First-principles data

Formula & Space group & Case & Method & Bulk modulus [GPa] \\
\hline
Zn2La2SiGe & P-6m2, #187 & - & PET-OMat-S (machine-learned potential) & 73 \\
Pb4S2SeTe & R3m & R3m order with 10% unlike pairs & SevenNet-0 (machine-learned potential) & 44 \\
YHf3N4 & P63/mmc & - & DFT-HSE06 & 247 \\
Sn2TiS3Se3 & R3, #146 & - & PET-OMat-S+D3(BJ) (machine-learned potential) & 37 \\